DFT results

Calculations on CrSb₃(PO₄)₆ (space group R3) with r²SCAN+U (remark: without scattering by spins) yield a κL along a at 300 K (BTE, r2SCAN+U) of 1.60 W/m·K, a b-axis κL at 300 K from the phonon BTE with r2SCAN+U of 1.60 W/m·K, a r²SCAN+U Boltzmann transport lattice thermal conductivity κ_lat along [001] at 300 K of 1.73 W/m·K, a lattice thermal conductivity along the most conductive direction at 300 K (BTE, r2SCAN+U) of 1.73 W/m·K and an average κL at 300 K without isotope scattering (r2SCAN+U, phonon BTE) of 1.65 W/m·K.

Calculations on Ba₃Fe₂O₅ (space group Immm) with r²SCAN+U (remark: without scattering by spins) yield a κL along a at 300 K (BTE, r2SCAN+U) of 3.47 W/m·K, a b-axis κL at 300 K from the phonon BTE with r2SCAN+U of 4.75 W/m·K, a r²SCAN+U Boltzmann transport lattice thermal conductivity κ_lat along [001] at 300 K of 3.68 W/m·K, a lattice thermal conductivity along the most conductive direction at 300 K (BTE, r2SCAN+U) of 4.75 W/m·K and an average κL at 300 K without isotope scattering (r2SCAN+U, phonon BTE) of 3.97 W/m·K.